Calculated properties

| Crystal | Symmetry | Case | Theory | Remark | Vertical optical emission energy, defect to valence band, charge +2 before capture [eV] |
|---|---|---|---|---|---|
| monoclinic hafnium oxide | P2<sub>1</sub>/c | P<sub>O</sub> defect, O site with Hf coordination number 4 and average bond distance 2.20 Å, supercell moment 0 μB for charge +3, 1 μB for charge +2, metastable atomic arrangement for charge +2 | r2SCAN | it has rearranged away from the named sites; one charge is never the lowest (negative U); the host also self-traps holes; such energies were too low in their lab check | 2.56 |